Computed values

Task: estimate the DFT-HSE06 result for substitutional C on an O site near the amorphous Al₂O₃/amorphous In₃GaZn₂O₈ interface (5.3 Å into the amorphous In3GaZn2O8 from interface 1) (remark: one site in one model; one charge is only metastable; includes a wider rearrangement of the stack; an unsure charge correction; this method missed its lab check).
Answer: thermodynamic charge-state transition energy (+6/+5) measured from the valence band top of amorphous In₃GaZn₂O₈ 5.21 eV

Task: estimate the TASK result for interstitial Cl near the interface of amorphous HfO2 on amorphous In3GaZn2O8 (0.3 Å into the amorphous In3GaZn2O8 from interface 2, bonded to 1 O + 1 Zn at charge +1, bonded to 2 Hf + 1 Zn at charge -1) (remark: one site in one model; one charge is only metastable; the glass itself may hold the carrier; includes a wider rearrangement of the stack; the defect moves or rebonds away from this site; not converged with the cell's size; the same calculation in HSE06 missed its lab check).
Answer: thermodynamic charge-state transition energy (0/-1) measured from the valence band top of amorphous In₃GaZn₂O₈ -0.19 eV